DFT-HSE06 predicts that Ba24O40Sn7Zr in I-4m2 has a computed band gap with SOC of 3.03 eV, a calculated density of 6.06 g/cm^3 and an energy above the convex hull of competing phases of 110 meV/atom.
r2SCAN+rVV10 gives the (130) surface of Cr3C2 in Cmcm an E_surf of 2.30 J m-2.
DFT-r2SCAN predicts that Pt5AgAs in P4/mmm has a shear modulus G of 55 GPa and a Young's modulus E of 152 GPa.
DFT-r2SCAN gives η-Al2NNiTi3 a shear modulus G of 135 GPa and a Young's modulus E of 323 GPa.
DFT-r2SCAN gives Ge3Sc in Cmcm an orientationally averaged coefficient of linear thermal expansion α_L at room temperature from fully quasiharmonic r²SCAN calculations of 15.5 10⁻⁶/K and a percentage of the positive CTE contribution offset by negative-Grüneisen modes at room temperature (r2SCAN) of 0.00 %.
HSEsol predicts that Ba2O8Sn3 in C2/m has a computed electronic band gap of 3.94 eV.
DFT-r2SCAN predicts that Hf5N3Tl2 in R-3m has a calculated density of 14.09 g/cm^3, an energy above the convex hull of competing phases of 50 meV/atom, an E_coh per atom of 6.20 eV atom⁻¹ and a N(E_F) of 0.32 per eV per atom.
DFT-r2SCAN gives Ca7O32ReSn16 in Cm (remark: the magnetic order is undecided) a net spin moment of 0.02 Bohr magnetons per atom.